SiH4 adsorbed on Ru(0001) precovered with 11.8 O per nm², 1.02 nm² cell by rev-vdW-DF2 (remark: it may split as it lands) => adsorbate net charge from Bader charge analysis 0.02 e, adsorbate-induced work function change -0.10 eV, maximum harmonic vibrational wavenumber of the adsorbate 2183 cm⁻¹
HfCl4 adsorbed on TiN(111), with a full layer of O in the places of the next N, and H on one O in three, coverage 1.08 per nm², intact by r²SCAN+rVV10 (remark: an idealized termination) => Q_Bader(adsorbate), net -0.06 e, work function shift upon adsorption 2.08 eV
[AlMe2Cl]2 adsorbed on α-cristobalite SiO2(101) with 4.9 single silanols per nm², molecularly adsorbed at 0.61 per nm² by r²SCAN+rVV10 (remark: partly dissociated, with a bond stretched by over 18%) => Q_Bader(adsorbate), net 0.11 e, adsorption-induced change in vacuum level, ΔE_vac 0.18 eV
Al(CH₃)₃ on CH₃-precovered Rh(111) (3.0 CH₃/nm²), 1.01 nm² surface supercell by rev-vdW-DF2 (remark: the search may have missed a lower arrangement of the layer) => adsorbate net charge from Bader charge analysis 0.76 e, adsorbate-induced work function change 0.10 eV, maximum harmonic vibrational wavenumber of the adsorbate 3008 cm⁻¹
MoOCl₄ on H-precovered Mo(110) (5.3 H/nm²), 1.12 nm² surface supercell by rev-vdW-DF2 (remark: an adsorbed state may be short-lived; it may split as it lands) => adsorbate net charge from Bader charge analysis -2.17 e, adsorbate-induced work function change 0.57 eV, maximum harmonic vibrational wavenumber of the adsorbate 481 cm⁻¹